Q: What does DFT (PBEsol) give for ZnSnHg₄S₂Se₄ (Cm, No. 8)?
A: The mean electron mass is 0.24 m_e.

Q: What does r2SCAN meta-GGA give for TlSbF6 (R-3) (on the lattice of TlUF6)?
A: The mean electron mass is 0.96 m_e.

Q: What does r2SCAN+D3(BJ) give for C₇H₈S (P2₁, No. 4) (at 6 GPa) (remark: doubtful)?
A: The mean electron mass is 1.60 m_e.

Task: estimate the rev-vdW-DF2 result for InGeS₃ (C2/m, No. 12) (at 0.5 GPa).
Answer: mean electron mass 0.30 m_e

Q: What does PBEsol+D3(BJ) give for C₈H₈OS₂ (P1̄, No. 2) (remark: doubtful)?
A: The mean electron mass is 6.27 m_e.

Q: What does DFT (PBEsol) give for CaInAlSe4 (I-4) (+2% biaxial strain in the (100) plane, other dimensions held)?
A: The mean electron mass is 0.26 m_e.

Q: What does DFT (PBEsol) give for CaAg₂S₂ (P3̄m1, No. 164)?
A: The mean electron mass is 0.15 m_e.

Q: What does r2SCAN+D4 give for Bi₄O₃Te₃ (R3m, No. 160)?
A: The mean electron mass is 0.23 m_e.